Calculated properties

formula, symmetry, method, remark, magnetization M [μB/atom]
Be4SiC3, "P-4m2, no. 115", r2SCAN, -, 0.00
Cs2Cu7Nb3Te12, Imm2, r2SCAN, -, 0.00
Y3Te4, "Pm-3m, no. 221", r2SCAN+rVV10, -, 0.00
TaHfN2, "R-3m, no. 166", r2SCAN, -, 0.00
RhGa2ScO6, "R-3m, no. 166", r2SCAN, -, 0.00
Zr2ScN3, "P6_3mc, no. 186", r2SCAN, -, 0.00
PdSiSe, "Pca2_1, no. 29", r2SCAN, -, 0.00
Zr6TmN8, "Fm-3m, no. 225", r2SCAN, 4f moments left out, 0.00
Y7O6F9, "Aem2, no. 39", r2SCAN, -, 0.00
BaZnP2Se6, P21, PBEsol, -, 0.00
tetragonal Na3PS4, P-421c, r2SCAN+rVV10, -, 0.00
Ba2PtTe, Fm-3m, r2SCAN+rVV10, -, 0.00
SnHfS4, "P2/m, no. 10", HSE06+D3, -, 0.00
Zn6Se7, "C2/c, no. 15", r2SCAN+rVV10, -, 0.00
PO2F, Pna21, HSE06, -, 0.00
Ca3La6BiP2S6, R-3, r2SCAN, -, 0.00